Simulation summary

Task: estimate the r²SCAN+rVV10 result for the etch step (*Ge)2(*GeH)GeBr + H2O(g) → (*Ge)2GeBr(OH) + *GeH2 (H2O breaking the Ge-Ge dimer bond) on (2×1)-reconstructed Ge(100) surface with each dimer atom capped by a single H (supercell cross-section 1.28 nm²).
Answer: dipole change Δμ per cell along the outward surface normal (TS minus starting surface) 0.36 e Å, Hirshfeld charge of the reacting O in the TS -0.18 e, Hirshfeld charge of the reacting H in the TS 0.09 e and Δμ_⊥ per cell (initial surface → adsorbed products, outward positive) 0.15 e Å